At the PBEsol level, the (001) surface of orthorhombic TiNiSi (Pnma) (13.9 Å film) shows a mean distance to the closest neighbouring atom of 2.373 Å, an extent of the slab's atomic coordinates along the surface normal of 12.67 Å and a shortest interatomic distance of 2.249 Å. According to PBEsol, the (010) surface of Cu2GeSe3 (Cc) (5.9 Å film) has a mean distance to the closest neighbouring atom of 2.380 Å, an extent of the slab's atomic coordinates along the surface normal of 4.420 Å and a shortest interatomic distance of 2.364 Å. According to PBE, the (0001) surface of hexagonal WSi2 (P6422) (4.4 Å film) has a mean distance to the closest neighbouring atom of 2.542 Å, an extent of the slab's atomic coordinates along the surface normal of 2.388 Å and a shortest interatomic distance of 2.542 Å. According to r2SCAN, a (100)-oriented surface of ordered In₀.₇₅Ga₀.₂₅Te₀.₅Se₀.₅ (C2, #5) (12.2 Å slab) has a mean distance to the closest neighbouring atom of 2.672 Å, an extent of the slab's atomic coordinates along the surface normal of 11.55 Å and a shortest interatomic distance of 2.442 Å.